DFT results

[optB88-vdW//r²SCAN+rVV10] Cu2O(100) with 5.6 bridging OH per nm² (a model of copper's native oxide), HfCl4 adsorbed on a full inhibitor layer of butanethiol (bound by BuSH + OH* → C4H9S* + H2O; 5.6 per nm²), 1.43 nm² cell (remark: not checked against measurements): molecular adsorption energy (negative if bound) = -0.44 eV
[RPBE//r²SCAN+rVV10] clean molybdenum (110) surface, H2 adsorbed, slab cell with a surface area of 1.12 nm² (remark: not checked against measurements): molecular adsorption energy (negative if bound) = -0.20 eV
[optB88-vdW//r²SCAN+rVV10] amorphous SiO2 surface bearing 4.1 OH groups per nm², MoCl5 adsorbed on a full inhibitor layer of bis(dimethylamino)dimethylsilane (bound by SiMe2(NMe2)2 + H* → SiC4H12N* + C2H7N; 2.1 per nm²), slab cell with a surface area of 1.45 nm² (remark: not checked against measurements; one patch of a glass that a learned potential made; the slab has a lower form): molecular adsorption energy (negative if bound) = -1.03 eV
[optB88-vdW//r²SCAN+rVV10] amorphous TiO2 surface bearing 4.1 OH groups per nm², bis(ethylcyclopentadienyl)ruthenium adsorbed on a full inhibitor layer of aniline (bound by aniline + OH* → C6H6N* + H2O; 2.7 per nm²), slab cell with a surface area of 1.46 nm² (remark: not checked against measurements; one patch of a glass that a learned potential made): molecular adsorption energy (negative if bound) = -1.44 eV
[optB88-vdW//r²SCAN+rVV10] bare Co(0001), HfCl4 adsorbed on a full inhibitor layer of ethanol (bound by EtOH → C2H5O* + ½ H2; 5.4 per nm²), 1.47 nm² cell (remark: not checked against measurements; it binds more strongly between the inhibitors): molecular adsorption energy (negative if bound) = -0.49 eV
[RPBE//r²SCAN+rVV10] bare Cu(111), 1-octanethiol adsorbed, 1.48 nm² cell (remark: not checked against measurements): molecular adsorption energy (negative if bound) = 0.54 eV
[optB88-vdW//r²SCAN+rVV10] 4H-SiC(0001) slab with every top-layer silicon atom terminated by one hydrogen atom, bis(ethylcyclopentadienyl)ruthenium adsorbed, slab cell with a surface area of 0.98 nm² (remark: not checked against measurements; crowded by its periodic images; on the hexagonally stacked one of this polytype's two terraces): molecular adsorption energy (negative if bound) = -0.88 eV
[r²SCAN+rVV10] amorphous InGaZnO4 with 6.9 OH per nm², HfCl4 adsorbed on a full inhibitor layer of butanethiol (bound by BuSH + OH* → C4H9S* + H2O; 5.2 per nm²), 1.16 nm² cell (remark: not checked against measurements; one patch of a glass that a learned potential made; the slab has a lower form): molecular adsorption energy (negative if bound) = -0.52 eV
[optB88-vdW//r²SCAN+rVV10] amorphous Al2O3 with 7.2 OH per nm², bis(ethylcyclopentadienyl)ruthenium adsorbed on a full inhibitor layer of (dimethylamino)trimethylsilane (bound by SiMe3(NMe2) + H* → SiC3H9* + C2H7N; 2.7 per nm²), less one molecule per cell,, 1.11 nm² cell (remark: not checked against measurements; one patch of a glass that a learned potential made; the slab has a lower form): molecular adsorption energy (negative if bound) = -1.22 eV
[r²SCAN+rVV10] clean tungsten (110) surface, MoO2Cl2 adsorbed on a full inhibitor layer of butanal (bound by butanal → C4H7O* + ½ H2; 4.0 per nm²), less one molecule per cell,, slab cell with a surface area of 1.48 nm² (remark: not checked against measurements): molecular adsorption energy (negative if bound) = -4.26 eV
[optB88-vdW//r²SCAN+rVV10] amorphous HfO2 surface bearing 6.7 OH groups per nm², AsH3 adsorbed, slab cell with a surface area of 1.19 nm² (remark: not checked against measurements; one patch of a glass that a learned potential made): molecular adsorption energy (negative if bound) = -0.54 eV
[optB88-vdW//r²SCAN+rVV10] pristine TiN(100), tricarbonyl(trimethylenemethane)ruthenium adsorbed on a full inhibitor layer of butylamine (bound by BuNH2 → C4H10N* + ½ H2; 5.6 per nm²), slab cell with a surface area of 1.78 nm² (remark: not checked against measurements; its electronic state is in doubt): molecular adsorption energy (negative if bound) = -0.40 eV
[HSE06-D3(BJ)//r²SCAN+rVV10] bare Ge(100) slab with buckled Ge–Ge dimers in p(2×2) periodicity, BCl3 adsorbed, slab cell with a surface area of 1.28 nm² (remark: not checked against measurements; the adsorbed molecule has a nearly broken bond): molecular adsorption energy (negative if bound) = -1.07 eV
[HSE06-D3(BJ)//r²SCAN+rVV10] amorphous Si3N4 with 4.3 NH2 and 4.3 NH per nm², HfI4 adsorbed on a full inhibitor layer of butanal (bound by butanal → C4H8O*; 0.9 per nm²), 1.16 nm² cell (remark: not checked against measurements; one patch of a glass that a learned potential made; the slab has a lower form): molecular adsorption energy (negative if bound) = -2.35 eV
[rev-vdW-DF2//r²SCAN+rVV10] bare Ru(0001), (ethylcyclopentadienyl)(pyrrolyl)ruthenium adsorbed on a full inhibitor layer of (dimethylamino)trimethylsilane (bound by SiMe3(NMe2) → SiC5H14N* + ½ H2; 1.9 per nm²), less one molecule per cell,, 1.57 nm² cell (remark: not checked against measurements): molecular adsorption energy (negative if bound) = -2.00 eV
[HSE06-D3(BJ)//r²SCAN+rVV10] amorphous Ta2O5 with 4.7 OH per nm², H2O adsorbed on a full inhibitor layer of acetic acid (bound by AcOH + OH* → C2H3O2* + H2O; 3.9 per nm²), 1.27 nm² cell (remark: r2SCAN+rVV10 missed its lab check on layers' densities and losses; includes a rearrangement of the surface; one patch of a glass that a learned potential made; the reference surface relaxed to a lower form; the slab has a lower form): molecular adsorption energy (negative if bound) = -1.06 eV
[ωB97M-V//r²SCAN+rVV10] hydroxylated m-ZrO2(-111), bridging OH coverage 4.5 nm⁻², dichlorobis(cyclopentadienyl)hafnium adsorbed, slab cell with a surface area of 1.33 nm² (remark: not checked against measurements; includes a rearrangement of the surface): molecular adsorption energy (negative if bound) = -1.76 eV
[RPBE//r²SCAN+rVV10] bare WC(0001), ending in W, tetrakis(dimethylamido)hafnium adsorbed, slab cell with a surface area of 0.88 nm² (remark: not checked against measurements): molecular adsorption energy (negative if bound) = -0.21 eV
[optB88-vdW//r²SCAN+rVV10] pristine TiC(100), MoO2Cl2 adsorbed, slab cell with a surface area of 1.21 nm² (remark: not checked against measurements): molecular adsorption energy (negative if bound) = -3.39 eV